formula  space group  functional  density of states within about 0.4 eV of the Fermi energy [states/eV per atom]
Pt5Ge  P-1  N12  0.893